crystal & case & functional & atomic-sphere magnetic moment of the Ti at t = 6.96 fs [μB] & atomic-sphere magnetic moment of the Ti at t = 14.36 fs [μB] & atomic-sphere magnetic moment of the Ti at t = 20.84 fs [μB] & atomic-sphere magnetic moment of the Ti at t = 29.42 fs [μB] & atomic-sphere magnetic moment of the Ti at t = 39.54 fs [μB] & atomic-sphere magnetic moment of the Ti at t = 49.66 fs [μB] \\
\hline
TiN(100) slab, bare before N was replaced by 2 O at 8.4 per nm² & recoil ejection of Ti from the surface, one trajectory with 15.6 eV imparted along the outward normal to Ti lying 0.61 Å below the uppermost atom and held to the surface by 4 Ti-O bonds, 0.71 nm² surface cell at 0 K & r²SCAN molecular dynamics & 0.00 & 0.80 & 1.32 & 1.64 & 1.93 & 2.06 \\